DFT results

Q: What does HSE06 hybrid DFT give for a substitutional beryllium impurity at the gallium site neighboring a substitutional boron impurity at the gallium site (Be_Ga–B_Ga) in wurtzite gallium nitride (charge 0, spin 1/2, about Cs symmetry, nucleus: N with 1 B at 1.67 Å and 3 Ga at 1.98 to 2.00 Å, 2.51 Å from the atom with the most spin)?
A: The isotropic part of the nitrogen-14 hyperfine tensor is 17.2 MHz, the dipolar hyperfine coupling T of ¹⁴N (A∥ = A_iso + 2T) is 4.57 MHz, the ¹⁴N nuclear quadrupole coupling constant is 1.05 MHz, the η is 0.40, the spin density integrated over the atom's Voronoi cell is 0.086 electrons and the local s-channel spin population (PAW-sphere projection) is 0.007 electrons.

Q: What does HSE06 hybrid DFT give for Se on N's site in beta-Si3N4 (P63/m) (charge +2, spin 1/2, on the N site with 3 Si at a mean 1.73 Å, about C3h symmetry, nucleus: N with 3 Si at 1.73 Å, 5.76 Å from the atom with the most spin, mean of 2 alike)?
A: The isotropic part of the nitrogen-14 hyperfine tensor is 0.73 MHz, the dipolar hyperfine coupling T of ¹⁴N (A∥ = A_iso + 2T) is 0.72 MHz, the ¹⁴N nuclear quadrupole coupling constant is -2.10 MHz, the η is 0.00, the spin density integrated over the atom's Voronoi cell is 0.012 electrons and the site-projected net spin of p character (PAW sphere) is 0.009 electrons.

Task: estimate the PBEsol on HSE06 geometries result for Mg on B's site in BN (F-43m) (charge 0, spin 1/2, about C3v symmetry, nucleus: N with 4 B at 1.56 to 1.57 Å, 2.34 Å from the atom with the most spin, mean of 3 alike).
Answer: isotropic part of the nitrogen-14 hyperfine tensor 2.99 MHz, dipolar hyperfine coupling T of ¹⁴N (A∥ = A_iso + 2T) 3.15 MHz, ¹⁴N nuclear quadrupole coupling constant 0.33 MHz and spin density integrated over the atom's Voronoi cell 0.050 electrons

Task: estimate the DD-PBE0 on HSE06 geometries result for a substitutional chromium impurity at the aluminum site (Cr_Al) in 2H-aluminum nitride (charge -1, spin 2, about C3v symmetry, nucleus: N with 3 Al at 1.83 to 1.85 Å and 1 Cr at 2.07 Å, 2.07 Å from the atom with the most spin, mean of 3 alike).
Answer: isotropic part of the nitrogen-14 hyperfine tensor -0.47 MHz, dipolar hyperfine coupling T of ¹⁴N (A∥ = A_iso + 2T) -0.37 MHz, ¹⁴N nuclear quadrupole coupling constant 0.42 MHz and spin density integrated over the atom's Voronoi cell 0.055 electrons

Q: What does DD-PBE0 on HSE06 geometries give for N on O's site next to Si on Hf's site in HfZrO4 (Pc) (polar orthorhombic phase, Hf and Zr in alternate (001) planes, charge +2, spin 1/2, on the O site with 2 Hf and 2 Zr at a mean 2.19 Å, about C1 symmetry, nucleus: N with 1 O at 1.36 Å, 1 Si at 1.81 Å and 1 Zr at 2.39 Å, part of the defect and with the most spin)?
A: The isotropic part of the nitrogen-14 hyperfine tensor is 33.5 MHz, the dipolar hyperfine coupling T of ¹⁴N (A∥ = A_iso + 2T) is 37.8 MHz and the spin density integrated over the atom's Voronoi cell is 0.682 electrons.

Task: estimate the r2SCAN on HSE06 geometries result for F on O's site next to N on O's site in α-Al2O3 (R-3c) (charge +1, spin 1/2, about C1 symmetry, nucleus: N with 4 Al at 1.88 to 2.10 Å, part of the defect and with the most spin) (remark: in a test radical the isotropic part was over 25% off the all-electron value).
Answer: isotropic part of the nitrogen-14 hyperfine tensor 44.4 MHz and dipolar hyperfine coupling T of ¹⁴N (A∥ = A_iso + 2T) 38.3 MHz

Q: What does PBEsol on HSE06 geometries give for a substitutional oxygen impurity at the phosphorus site neighboring a substitutional nitrogen impurity at the phosphorus site (O_P–N_P) in zinc-blende indium phosphide (F-43m, No. 216) (charge 0, spin 1/2, about Cs symmetry, nucleus: N with 4 In at 2.23 to 2.25 Å, part of the defect, 2.25 Å from the atom with the most spin)?
A: The isotropic part of the nitrogen-14 hyperfine tensor is 39.4 MHz, the dipolar hyperfine coupling T of ¹⁴N (A∥ = A_iso + 2T) is 2.85 MHz, the ¹⁴N nuclear quadrupole coupling constant is -0.26 MHz and the spin density integrated over the atom's Voronoi cell is 0.082 electrons.

Task: estimate the r2SCAN on HSE06 geometries result for a substitutional cobalt impurity at the silicon site (Co_Si) in sinoite (disilicon dinitride oxide) (charge -2, spin 3/2, about C1 symmetry, nucleus: N with 2 Si at 1.64 to 1.65 Å and 1 Co at 1.95 Å, 1.95 Å from the atom with the most spin) (remark: in a test radical the isotropic part was over 25% off the all-electron value).
Answer: isotropic part of the nitrogen-14 hyperfine tensor 4.71 MHz and dipolar hyperfine coupling T of ¹⁴N (A∥ = A_iso + 2T) 0.93 MHz